{"compound": "MoWIrNi", "space_group": "Fmmm", "method": "LDA", "remark": "doubtful: it includes the strain energy of another functional's geometry", "energy of mixing from Mo2IrNi and W2IrNi in the Pmmm structure [meV/atom]": -3.108}
{"compound": "MoW₃Ir₂Ni₂", "space_group": "Fmm2", "method": "LDA", "remark": "doubtful: it includes the strain energy of another functional's geometry", "energy of mixing from Mo2IrNi and W2IrNi in the Pmmm structure [meV/atom]": -2.060}